formula	symmetry	case	theory	remark	A_iso(¹¹⁵In) [MHz]	¹¹⁵In dipolar hyperfine coupling T (A∥ = A_iso + 2T) [MHz]
bixbyite In2O3	#206	Ti(In)-N(O) complex, charge +3, spin 1/2, on the In site with 6 O at a mean 2.19 Å, about C1 symmetry, nucleus: In with 5 O at 2.11 to 2.18 Å, 2.63 Å from the atom with the most spin	r2SCAN on HSE06 geometries	the isotropic part lacks core polarization	-48.7	6.47